ordered Ta0.5Nb0.5Sb (Cc) by SCAN (remark: doubtful: it includes the strain energy of another functional's geometry) -> total energy with respect to the Pc-ordered phase 0.248 meV per atom
ordered Mg0.25Zn0.75O (Cc) by rigid-ion Morse (force field) -> total energy with respect to the Pc-ordered phase 0.277 meV per atom
TaNbP2 (P1), Cm order by DFT-PBEsol -> total energy with respect to the Pc-ordered phase -0.168 meV per atom